r2SCAN+rVV10 gives orthorhombic KAuPo (Pmma, #51) a density of 7.13 g/cm³, an energy above competing phases of 10 meV/atom and a cohesive energy of 2.98 eV/atom. HSE gives tetragonal NaMgP (P4/nmm, #129) a theoretical band gap of 2.4 eV. r²SCAN predicts that orthorhombic K2ZnO2 (Ibam, #72) (temperature: 300) has a lattice thermal conductivity in its best direction at 300 K by the Boltzmann equation in r2SCAN of 2.16 W/(m K), a lattice thermal conductivity in its worst direction at 300 K by the Boltzmann equation in r2SCAN of 0.95 W/(m K), a ratio of the best direction's lattice thermal conductivity to the worst's at 300 K by the Boltzmann equation in r2SCAN of 2.27, a mean lattice thermal conductivity with one isotope of each element at 300 K by the Boltzmann equation in r2SCAN of 1.57 W/(m K), a mean width of the phonons, as a share of their frequency, at 300 K by the Boltzmann equation in r2SCAN of 6.3 % and a free path beyond which half of the heat is carried at 300 K by the Boltzmann equation in r2SCAN of 2.3 nm. Boltzmann equation in PET-MAD, on a structure that the potential relaxed and DFT didn't predicts that tetragonal RbAgO (I4/mmm, #139) (temperature: 300) has a share of the lattice thermal conductivity that is tunnelling between modes at 300 K by the Boltzmann equation in a learned potential of 9 %, a share of the heat-carrying phonons' scattering that is by four-phonon collisions at 300 K by the Boltzmann equation in a learned potential of 10 % and a free path beyond which half of the heat is carried at 300 K by the Boltzmann equation in a learned potential of 16.8 nm.